First-principles data

| Compound | Symmetry | System | Method | Result | expt. |
|---|---|---|---|---|---|
| Heusler NbCo2Al | Fm-3m | Si substituting for Al, 1 in 8 | PBEsol+DMFT | largest paramagnetic-state d-shell local moment at long times 0.567 Bohr magnetons; largest instantaneous d-electron local moment 1.708 Bohr magnetons | - |
| trigonal In3SbTe2 (IST) | P-3m1 | - | OFR2 | electronic density of states near the Fermi level (within about 0.2 eV) 0.291 states/eV per atom | - |
| In2Sb2Se3Te3 | P1 | sheet, 1 layer | rVV10 | electronic density of states near the Fermi level (within about 0.2 eV) 0.358 states/eV per atom | - |
| tetragonal Rb2CdCl2Br2 | I4/mmm | - | PET-OMAD-S (machine-learned potential) | lowest optical-branch frequency at the BZ center (negative for an imaginary mode) 40.57 1/cm | - |
| Ti4CoIr3 | Cmmm | - | HSE12 | theoretical band gap 0.00 eV | - |
| YRh3Sn2 | P6mm | neutral Rh-on-Sn antisite, 36-atom cell | r2SCAN+D3(BJ) | electronic density of states near the Fermi level (within about 0.4 eV) 0.496 states/eV per atom | - |
| orthorhombic Cu2CdSiS4 | Pmn2_1 | manganese dopant on a silicon site, 1 in 4 | DD-RSH-CAM | theoretical largest energy gap near the Fermi level 1.866 eV; theoretical E_gap (HOMO-LUMO) 0.000 eV; M_tot per cell 3 Bohr magnetons; maximum site-projected spin moment 4.327 Bohr magnetons | undoped Cu2CdSiS4 (orthorhombic, Pmn21): band gap = 2.45 eV |
| orthorhombic LuSeO3Cl (010) surface | Pnma | 10.2 Å film | HISS | theoretical band gap 6.63 eV | - |